Formula & System & Theory & Remark & Result \\
\hline
interstitial H near the interface of amorphous HfO2 on amorphous In3GaZn2O8 & 6.3 Å into the amorphous In3GaZn2O8 from interface 1, bonded to 1 O at charge +1, bonded to 2 In at charge -1 & r²SCAN & one site in one model; one charge is only metastable; its depth differs with its charge; the same calculation in HSE06 missed its lab check & E(+1/-1) − E$_{V}$, with E$_{V}$ of amorphous In$_{3}$GaZn$_{2}$O$_{8}$ 2.26 eV \\
defect complex of an oxygen vacancy and an added nitrogen atom near the a-Al$_{2}$O$_{3}$/a-In$_{3}$GaZn$_{2}$O$_{8}$ heterointerface & 6.7 Å into the a-In$_{3}$GaZn$_{2}$O$_{8}$ from interface 2 & HSE06 & one site in one model; the glass itself may hold the carrier; includes a wider rearrangement of the stack; an unsure charge correction; this method missed its lab check & E(+4/+2) − E$_{V}$, with E$_{V}$ of amorphous In$_{3}$GaZn$_{2}$O$_{8}$ 1.63 eV; E(+4/+1) − E$_{V}$, with E$_{V}$ of amorphous In$_{3}$GaZn$_{2}$O$_{8}$ 1.63 eV \\